Task: estimate the DD-PBE0 on HSE06 geometries result for a complex of a W substitutional on Hf and an Y substitutional on Hf (W_Hf–Y_Hf) in baddeleyite-type HfO2 (charge -1, spin 1, about C1 symmetry, nucleus: W with 7 O at 1.99 to 2.19 Å, part of the defect and with the most spin) (remark: transition-metal guests' couplings missed their lab check; the orbital term is left out, and may be large; the isotropic part lacks core polarization).
Answer: axial part b of the tungsten-183 hyperfine interaction (A∥ = a_iso + 2b) 10.1 MHz